DFT results

C1 Ge1 Sn2 (space group R3m) by PET-OMat-S (machine-learned potential) → energy of formation 0.6 eV per atom
Cr1 Hg2 O4 (space group C2/c) by DFT-PBEsol (remark: doubtful: it includes the strain energy of another functional's geometry) → energy of formation -1.1 eV per atom
ScSbS3, sheet by PET-MAD-S 1.6 (machine-learned potential) → energy of formation -1.2 eV per atom
Si5 Sn3 (space group P-43m) by PET-OMat-S (machine-learned potential) → energy of formation 0.1 eV per atom
Ga1 K1 O1 Se1 (space group Pmm2) by SCAN (remark: doubtful: it includes the strain energy of another functional's geometry) → energy of formation -1.3 eV per atom
Cd1 O4 Si1 Zn1 (space group Imma) by DFT-PBE (remark: doubtful: it includes the strain energy of another functional's geometry) → energy of formation -1.8 eV per atom
S4 Sn1 V1 (space group P2/m) by r2SCAN+rVV10 (remark: doubtful: it includes the strain energy of another functional's geometry) → energy of formation -0.7 eV per atom
Ag1 Li1 O4 S1 (space group P6_3) by DFT-PBE → energy of formation -1.4 eV per atom
K2 Na1 Nb3 O9 (space group P3m1) by DFT-PBE → energy of formation -2.5 eV per atom
Al2 Ga1 In2 P5 (space group C2) by PET-OMat-S (machine-learned potential) → energy of formation -0.4 eV per atom
Fe3 N1 Rh1 (space group Pm-3m) by DFT-r2SCAN (remark: doubtful) → energy of formation -0.1 eV per atom
Al1 Mg5 (space group P2/m) by DFT-PBE → energy of formation 0.0 eV per atom
As3 Co1 La1 (space group C2/m) by DFT-PBEsol → energy of formation -0.3 eV per atom
Ge1 Hf1 O4 (space group P6_3mc) by SevenNet-0+D3(BJ) (machine-learned potential) → energy of formation -2.5 eV per atom
Ge3 Ni2 Pt2 Si1 (space group Pm) by DFT-PBEsol → energy of formation -0.5 eV per atom
CsLiTa2O6 (space group R3m) by MACE-MPA-0 (machine-learned potential) → energy of formation -2.6 eV per atom